When a Ga atom (bonded to 4 O at 1.82 to 1.88 Å) in amorphous phase of In-Ga-Zn-O with 1:2:1 cation stoichiometry (undefected host, quenched structure no. 2) is calculated with LAK on r²SCAN geometries (remark: such values missed their lab check; a learned potential made the glass), the gallium-71 quadrupolar coupling C_Q is 10.8 MHz.

When S on O's site in monoclinic ZrO2 (P21/c) (on the O site with 3 Zr neighbours at a mean 2.09 Å, net spin 0 μB at charge +4 and 1 μB at charge +3) is calculated with HISS (remark: it has rearranged away from the named sites; one charge is never the lowest (negative U); this method missed its lab check), the (+4/+3) defect level above the top of the valence band is 2.98 eV and the (+4/+3) defect level below the bottom of the conduction band is 3.15 eV.